Computed values

unsupported (001) nanosheet comprising 6 cationic layers of orthorhombic Pca21-HfO2, bulk polarization along c, both surfaces with 1 HF adsorbed apiece per 26 Å² cell, surface polarity assigned as cleaved by r2SCAN+rVV10 (remark: not checked against measurements; the film left that phase as it relaxed, and what it became depends on the search) => excess energy per surface area (mean of both faces, relative to the crystal and free HF at 0 K) 0.294 J/m², energy relative to the bulk monoclinic (P21/c) phase and free HF at 0 K 125.0 meV per cation
free-standing (001) slab of tetragonal (P42/nmc) Hf0.5Zr0.5O2 with 4 cation layers, indices based on a 3.6 × 3.6 × 5.2 Å unit cell, alternating Hf/Zr layers, 2 substitution(s) of 2 F for one O per 26 Å² on each side by one-shot HSE06 on r2SCAN+rVV10 orbitals and geometries (remark: not checked against measurements; the film left that phase as it relaxed, and what it became depends on the search) => excess energy per surface area (mean of both faces, relative to the crystal and free HF and H2O at 0 K) -1.382 J/m², energy relative to the bulk monoclinic (P21/c) phase and free HF and H2O at 0 K -427.3 meV per cation